First-principles data

tetragonal Ni$_{2}$CaGe$_{2}$ in I4/mmm, tetragonal was studied in RPBE, where its RPBE adsorption energy of C equals 2.853 eV, its energy of adsorption of CH$_{3}$ (GGA-RPBE) equals 0.64 eV and its RPBE adsorption energy of C relative to that of CH$_{3}$ equals 2.21 eV.